CoNiSi₂Ti₂ in R3m
functional: hybrid DFT (HSE06)
remark: doubtful: the average over energy may be far from the value at the Fermi level itself, and can even change the other way
density of states within about 0.2 eV of the Fermi level: 0.504 states/eV per atom

SeSn₂Te, atomically thin sheet, ε_biax = +1% in plane
functional: LAK
remark: doubtful: it relaxed to a cell whose proportions differ from the given one's by over 8%
ionization potential: 4.80 eV

Cs₂H₅In in P4/mmm
functional: PET-OMAD-S (machine-learned potential)
elastic constant C44: 16.91 GPa
Poisson's ratio (Hill average): 0.175
longitudinal speed of sound in a polycrystal: 2.915 km/s
transverse speed of sound in a polycrystal: 1.829 km/s
elastic Debye temperature: 217.1 K

InAl4BN6 in Cm
functional: DFT (r2SCAN)
median energy of the optical transitions: 8.747 eV

AgF₄La in P4/mmm
functional: DFT (PBEsol)
volume: 15.6 Å³ per atom

Pt3AuBi8 in R-3
functional: PET-MAD-S 1.6 (machine-learned potential)
remark: without LO-TO splitting
top optical phonon: 140 cm⁻¹

PdSeSnTe₃ in P3m1
functional: PET-OMAD-S (machine-learned potential)
elastic constant C44: 14.02 GPa
Poisson's ratio (Hill average): 0.381
longitudinal speed of sound in a polycrystal: 3.335 km/s
transverse speed of sound in a polycrystal: 1.461 km/s
elastic Debye temperature: 167.4 K

Ag₅Pd₃ in Amm2
functional: DFT (r2SCAN)
volume: 16.3 Å³ per atom

Mn₂NiZn₃ in P4/mmm
functional: DFT (PBEsol)
density of states within about 0.2 eV of the Fermi level: 0.655 states/eV per atom
spin polarisation near the Fermi level: -43.93 %
largest spin moment on one atom: 2.814 μB
magnetocrystalline anisotropy (positive for an easy axis): 0.089 meV/atom
magnetocrystalline anisotropy per volume (positive for an easy axis): 1.148 MJ/m³
orbital moment of the most magnetic element: 0.013 μB

Cd₂In₃NbZn in C2/m
functional: vdW-DF
computed band gap: 0.00 eV

Cd2Mn2SSe3 in P1, +1.2% uniaxial strain along [001]
functional: CAM-B3LYP
largest spin moment on one atom: 4.481 μB

AtCl₂I in P1̄
functional: DFT (LDA)
hole mass (harmonic mean over directions): 1.123 m_e

NiSiZr₂ in Amm2
functional: DFT (r2SCAN)
density of states within about 0.4 eV of the Fermi level: 0.984 states/eV per atom
energy relative to the Pmma order: -77.38 meV/atom

Co₅Ti in F4̄3m
functional: optB86b-vdW
remark: doubtful
density of states within about 0.2 eV of the Fermi level: 1.300 states/eV per atom
spin polarisation near the Fermi level: -67.64 %
largest spin moment on one atom: 1.650 μB

CrFeH in Pmma, +1.5% biaxial strain in the (100) plane, other dimensions held
functional: rVV10
computed band gap: 0.00 eV

GaSbO4 in C2/m, +2.25% shear strain between [010] and [001]
functional: GW (G₀W₀@r2SCAN)
computed smallest direct gap: 3.915 eV